First-principles data

| Compound | Space group | Method | Formation energy [eV per atom] |
|---|---|---|---|
| Y₂AlSi | Amm2, no. 38 | MACE-MPA-0 (machine-learned potential) | -0.69 |